Compound, Space group, Functional, Heat of formation [eV atom⁻¹]
ordered CsI0.2Br0.8, No. 139, r2SCAN+rVV10, -2.0
Sc2Pt4GaSi, Amm2, r2SCAN meta-GGA, -1.2
Al3ZnSc3, No. 44, r2SCAN meta-GGA, -0.5
BiHo2Na3O6, No. 12, r2SCAN meta-GGA, -2.5
NaTlGaBr3, P21/m, r2SCAN+rVV10, -1.1
InH3Br6, No. 148, r2SCAN+rVV10, -0.5
Mn4GeAs3, No. 25, r2SCAN meta-GGA, -0.4
Al3GaLa3, No. 12, r2SCAN meta-GGA, -0.5
SnGe2Te4, No. 12, r2SCAN+rVV10, -0.1
Pd9La2Ca, No. 166, r2SCAN meta-GGA, -0.7
In3ZrSc2, No. 123, r2SCAN meta-GGA, -0.5
Cs2ScI5, I4mm, r2SCAN+rVV10, -1.6
IrLa4AsS2, No. 10, r2SCAN+rVV10, -1.8
C5H7N3OS, No. 2, r2SCAN+rVV10, -0.1
Zn3CuSc3Si2, No. 189, r2SCAN meta-GGA, -0.6
LuEuLiSe3, No. 12, r2SCAN meta-GGA, -2.0
Ta2Ca4O9, No. 60, r2SCAN meta-GGA, -3.3
La2CrSbO7, Imma, r2SCAN+U, -2.9
Na2CsSbO4, No. 121, r2SCAN meta-GGA, -1.7
NiN6H12O4, No. 12, r2SCAN+U+rVV10, -0.5
MoScO4Cl, No. 129, r2SCAN meta-GGA, -2.6
GaIn6Mg2, No. 12, r2SCAN meta-GGA, 0.0
Ag2TlCsF6, No. 146, r2SCAN meta-GGA, -1.9
Zn12Ag5Sr2, No. 166, r2SCAN meta-GGA, -0.2